First-principles data

Crystal; Theory; Remark; Thermochemical onset at 0 K [eV]
gas-phase ion-pair formation e⁻ + MoMe(CO) → MoMe⁻ + CO⁺ + e⁻; r²SCAN-D4//ωB97X-D3(BJ); not checked against measurements; 14.58